DFT results

one-shot HSE06 on r2SCAN+rVV10 orbitals and geometries run on a free-standing (010) film of 6 cation layers cut from monoclinic (P21/c) HfO2, with 1 × (O replaced by 2 F) on each face per 26 Å² cell (remark: not checked against measurements; the k-mesh can miss a band edge) finished: mean ionization potential (IP) of the top and bottom surfaces = 9.14 eV, average electron affinity (EA) of the top and bottom surfaces = 3.14 eV, calculated electronic band gap (counting any surface states) = 6.00 eV
r2SCAN+rVV10 run on freestanding (001)-oriented monoclinic ZrO2 (P21/c) thin film with a thickness of 6 cation layers, exchange of one O for 2 Cl on both faces, 1 per face per 27 Å² cell (remark: not checked against measurements; the k-mesh can miss a band edge) finished: mean ionization potential (IP) of the top and bottom surfaces = 8.40 eV, average electron affinity (EA) of the top and bottom surfaces = 4.37 eV, calculated electronic band gap (counting any surface states) = 4.04 eV
HSE06 on r2SCAN+rVV10 geometries run on free-standing (001) slab of tetragonal (P42/nmc) Hf0.5Zr0.5O2 with 6 cation layers, bare slab with cations ordered in alternating Hf and Zr planes, Miller indices for a 3.6 × 3.6 × 5.2 Å cell (remark: not checked against measurements; the k-mesh can miss a band edge) finished: mean ionization potential (IP) of the top and bottom surfaces = 8.34 eV, average electron affinity (EA) of the top and bottom surfaces = 3.15 eV, calculated electronic band gap (counting any surface states) = 5.19 eV